Simulation summary

Crystal	Symmetry	System	Functional	Remark	Result
Au2Be	I4/mmm	r²SCAN geometry	LAK + Boltzmann transport with a constant mean free path	not checked against measurements	orbital MR (B ⊥ I, Bλ = 100 T nm, three-axis average) 1.4 %; orbital MR (B ⊥ I, Bλ = 1000 T nm, three-axis average) 30 %; three-axis-averaged longitudinal orbital magnetoresistance at Bλ = 100 T·nm 0.58 %; three-axis-averaged longitudinal orbital magnetoresistance at Bλ = 1000 T·nm 9.2 %
WCl5I···AlClI2 product complex formed by gas-phase ligand exchange between WCl6 and AlI3	-	spin singlet	PBE0-D3(BJ)//ωB97X-D3(BJ)	not checked against measurements	ΔH(298 K) relative to separated reactants -60.6 kJ mol⁻¹
gas-phase dissociative ionization e⁻ + GeMe3(OMe) → GeMe3⁺ + OCH3 + 2 e⁻	-	-	PBE0-D3(BJ)//ωB97X-D3(BJ)	not checked against measurements	thermodynamic energy threshold E_thr at 0 K 10.06 eV
V_O+H+F near the interface of amorphous SiO2 on amorphous InGaZnO4	-	in the amorphous SiO2, 5.6 Å away from interface 1	HSE06 hybrid DFT	one site in one model	net spin moment of the cell at charge +2 0.00 μ_B